Computed values

## 1L α-In2Se3, at +2% biaxial strain, uniform polarization reversal at fixed lattice, starting with the fourfold metal below and sixfold above, s is the path length over all atoms
r2SCAN+rVV10 results
remark: not checked against measurements
height of the middle anion above the metals' mean at s = 0.27 Å: 0.42 Å
height of the middle anion above the metals' mean at s = 0.55 Å: 0.40 Å
height of the middle anion above the metals' mean at s = 0.83 Å: 0.37 Å
height of the middle anion above the metals' mean at s = 1.12 Å: 0.33 Å
height of the middle anion above the metals' mean at s = 1.4 Å: 0.27 Å
height of the middle anion above the metals' mean at s = 1.69 Å: 0.21 Å